CsNa2BiF6 (space group R3) by HSE06 (remark: without LO-TO splitting) -> highest phonon wavenumber at q = 0 (without LO–TO splitting) 423 cm⁻¹
MgBeZn2Te4 (space group R3m, No. 160), -0.8% isotropic strain within the (10-10) plane by MACE-MPA-0 (machine-learned potential) -> min. optical phonon freq. at Γ (imag. as negative) 33.05 cm⁻¹
Mg6AgGa (space group I4/mmm, No. 139) by vdW-DF-cx -> average DOS within approximately ±0.2 eV of the Fermi level 0.341 states/eV per atom
ordered ZnS0.5Se0.25Te0.25 (space group Pm, No. 6), +0.8% axial strain in the [100] direction by WC -> calculated bandgap energy 0.78 eV